formula, space group, case, method, "shift of the outer Cr atoms toward the vacuum, relative to the slab midplane [Å]"
rock-salt CrN(111) surface, Fm3̄m, "terminated by a half layer of Cr, with N beneath", r2SCAN, -0.33